First-principles data

Within r2SCAN+rVV10, one Xe atom in amorphous SiO2 (at one cell's bottleneck, in a ring of 9 Si and 9 O atoms, centred 2.59 Å from the nearest atom of the undisturbed glass, closest contact Xe to O 2.93 Å, at the transition state) (remark: a learned potential made the glass) is found to have a highest harmonic normal-mode frequency of the gas species with the glass network fixed of 130 cm⁻¹ and a harmonic vibrational frequency of the guest's 2nd highest mode with the glass atoms frozen of 60 cm⁻¹.

Within r2SCAN+rVV10, one CH4 molecule in a-SiCN:H (21 at.% H, Si46N32C26H28) (at rest in the lowest-energy site of one cell, centered 2.19 Å from the nearest atom of the pristine glass, shortest H–H contact 2.01 Å) (remark: the glass is a bond-switching model; for the intact gas, which may also react with the glass) is found to have a harmonic vibrational frequency of the guest's 7th highest mode with the glass atoms frozen of 1320 cm⁻¹, a harmonic vibrational frequency of the guest's 8th highest mode with the glass atoms frozen of 1320 cm⁻¹, a harmonic vibrational frequency of the guest's 9th highest mode with the glass atoms frozen of 1310 cm⁻¹, a harmonic vibrational frequency of the guest's 10th highest mode with the glass atoms frozen of 310 cm⁻¹, a harmonic vibrational frequency of the guest's 11th highest mode with the glass atoms frozen of 240 cm⁻¹ and a harmonic vibrational frequency of the guest's 12th highest mode with the glass atoms frozen of 190 cm⁻¹.